Relaxed structures from a DFT study of N on O's site next to interstitial Li in HfO2 (P21/c); on the O site with 3 Hf at a mean 2.08 Å

They can include metastable forms, forms that only their symmetry keeps from distorting, and reference structures, such as a clean host or a free molecule. Many lattices were held, and may come from another functional. Learned potentials proposed many of the starting structures, and made any amorphous part.

A supercell with the defect (48 Hf, 1 Li, 1 N and 95 O atoms, charge +1, net moment 1 μB), relaxed in HSE06:
145
Lattice="-4.2489 10.3633 -5.2169 4.2489 10.3633 5.2169 11.0918 -5.1816 -5.2374" pbc="T T T"
Hf 7.747 5.398 -8.932
O 6.179 6.516 -7.964
O 6.664 9.031 -7.751
O 6.659 3.849 -7.739
O 8.476 0.874 -7.033
O 3.364 6.03 -7.036
O 8.487 6.048 -7.043
O 8.476 11.228 -7.041
Hf 5.084 4.957 -6.77
Hf 5.09 10.146 -6.769
Hf 7.302 2.38 -6.316
Hf 2.196 7.548 -6.315
Hf 7.317 7.559 -6.335
O 9.035 -1.725 -6.05
O 3.932 8.613 -6.07
O 3.908 3.441 -6.043
O 9.026 3.458 -6.041
O -1.199 8.638 -6.029
O 9.039 8.635 -6.048
O 10.853 -3.92 -5.359
O 10.871 1.271 -5.351
O 5.755 6.424 -5.363
O 10.855 11.627 -5.35
O 5.733 1.253 -5.339
O 0.627 6.427 -5.329
O 10.838 6.442 -5.316
O 0.631 11.612 -5.325
O 5.748 11.619 -5.349
O 6.238 9.111 -5.16
O 6.211 3.919 -5.121
O 1.113 9.094 -5.112
O 8.039 1.728 -4.425
O 2.952 6.885 -4.444
O 8.035 6.916 -4.421
O -2.18 12.091 -4.418
O 2.939 12.08 -4.387
O 8.06 12.099 -4.44
Hf 9.771 -2.371 -4.155
Hf 9.756 2.798 -4.158
Hf 4.688 7.942 -4.199
Hf 9.781 13.179 -4.164
Hf 4.65 2.801 -4.143
Hf -0.459 7.987 -4.139
Hf 9.75 8 -4.145
Hf -0.46 13.169 -4.135
Hf 4.661 13.166 -4.142
Hf 6.874 0.214 -3.7
Hf 11.995 0.218 -3.717
Hf 1.771 5.411 -3.694
Hf 6.884 5.381 -3.712
Hf 1.78 10.567 -3.7
Hf 6.91 10.579 -3.748
Hf 11.977 10.596 -3.703
Hf 6.88 15.76 -3.704
Hf 11.873 5.403 -3.645
O 3.523 9.451 -3.466
O 8.605 -0.851 -3.443
O 3.473 4.303 -3.415
O 8.608 4.316 -3.424
O -1.619 9.498 -3.411
O 8.621 9.526 -3.446
O 3.486 14.672 -3.418
O 8.603 14.68 -3.446
O 5.3 1.329 -2.726
O 10.427 1.342 -2.742
O 0.205 6.535 -2.714
O 5.312 6.487 -2.74
O 10.377 6.536 -2.704
O 0.198 11.703 -2.706
O 5.318 11.669 -2.744
O 10.415 11.71 -2.735
O 5.306 16.87 -2.721
O 5.884 8.956 -2.586
O 5.788 -1.34 -2.507
O 5.791 3.831 -2.508
O 0.675 3.866 -2.496
O 10.897 3.855 -2.503
O 0.7 9.049 -2.486
O 10.904 9.036 -2.505
O 0.67 14.218 -2.496
O 5.785 14.188 -2.503
O 2.497 0.862 -1.812
O 7.609 0.859 -1.804
O 7.609 6.011 -1.808
O 12.691 6.029 -1.793
O 2.523 6.083 -1.813
O 7.595 11.209 -1.817
O 2.5 16.402 -1.802
Hf 4.382 10.06 -1.66
N 2.55 11.178 -1.706
Hf 4.226 -0.22 -1.529
Hf -0.892 4.985 -1.515
Hf 4.227 4.962 -1.537
Hf 9.322 4.955 -1.51
Hf -0.893 10.15 -1.524
Hf 9.334 10.151 -1.533
Hf -0.899 15.341 -1.527
Hf 4.22 15.324 -1.533
Hf 1.334 2.381 -1.086
Hf 6.436 2.368 -1.087
Hf 11.561 2.376 -1.103
Hf 6.476 7.522 -1.094
Hf 1.344 7.577 -1.08
Hf 11.551 7.573 -1.079
Hf 6.442 12.729 -1.084
Hf 1.277 12.777 -1.064
Hf 1.333 17.922 -1.086
O 13.291 3.453 -0.859
O 8.159 3.442 -0.803
O 3.051 3.461 -0.808
O 8.184 8.618 -0.827
O 3.059 8.724 -0.788
O 3.043 13.793 -0.811
O 4.873 6.44 -0.116
O 9.987 6.43 -0.107
O 4.824 11.555 -0.102
O 0.246 3.936 0.105
O 5.36 3.922 0.107
O 10.471 3.92 0.102
O 0.238 9.122 0.126
O 5.4 9.08 0.07
O 10.471 9.107 0.106
O 0.234 14.303 0.125
O 5.351 14.278 0.111
O 0.248 19.481 0.099
Li 3.043 10.718 0.292
O 2.084 6.931 0.807
O 7.193 6.889 0.796
O 12.29 6.921 0.805
O 7.165 12.084 0.791
O 2.064 17.279 0.804
O 2.039 12.107 0.871
Hf 3.817 7.969 1.075
Hf 8.909 7.979 1.079
Hf 3.792 13.233 1.11
Hf 6.017 5.387 1.524
Hf 6.024 10.568 1.525
O 2.632 9.581 1.73
O 2.624 4.325 1.796
O 7.733 9.489 1.795
O 2.622 14.713 1.8
O 4.45 6.518 2.495
O 4.436 11.714 2.483
O 4.905 9.029 2.697
Hf 3.349 10.169 3.688
